Q: What does r2SCAN give for Ag₂CdSiSe₂Te₂ (C2, monoclinic)?
A: The highest zone-centre vibration of the computed cell is 392.6 cm⁻¹.

Q: What does PET-OMat-S (machine-learned potential) give for CoPS (cobalt phosphosulfide) (Pmn2₁, orthorhombic) (remark: without LO-TO splitting)?
A: The top optical phonon is 446 cm-1.